DFT results

1. loss of one H atom from adsorbed C2H2 to the Ru(10-15) surface, leaving CHC* and H*: rev-vdW-DF2 C-H distance in the transition state (breaking bond) 1.55 Å, magnitude of the transition state's imaginary frequency (rigid slab) 780 cm-1, net Bader charge on the adsorbate in the transition state -0.75 e, zero-point correction to the forward barrier -0.10 eV